Calculated properties

clean InP(110) surface, surface P atom (bonded to 3 In, and to Hf of the adsorbate; 0.4 Å below the adsorbate-free surface's top heavy atom) beside intact adsorbed HfCl4, coverage 0.68 × 10¹⁴ cm⁻² | r2SCAN+rVV10 | d_min(P–In) 2.56 Å | longest P–In bond 2.61 Å | substrate–adsorbate bond distance d(P–Hf) 2.53 Å